Calculated properties

Sn3S2Se (space group Cmcm)
functional: GGA-PBEsol
atomic volume: 24.6 Å³ per atom

OsNaF6 (space group No. 148)
functional: HSE06
atomic volume: 14.2 Å³ per atom

In7P2As2Sb3 (space group No. 119)
functional: PET-MAD-S 1.6 (machine-learned potential)
atomic volume: 30.2 Å³ per atom

Pb2Cd2SeSTe2 (space group Pm)
functional: LDA
atomic volume: 26.2 Å³ per atom

CsAlH2 (space group Cmcm)
functional: r²SCAN
atomic volume: 23.9 Å³ per atom

Pd3In (space group Pm-3m), -1% uniaxial strain along [001]
functional: LDA
atomic volume: 15.2 Å³ per atom

Nb2Pt (space group I4/mcm), at 3 GPa
functional: HSE06
atomic volume: 17.3 Å³ per atom

GaIn3S4Te2 (space group No. 8)
functional: r²SCAN
atomic volume: 30.7 Å³ per atom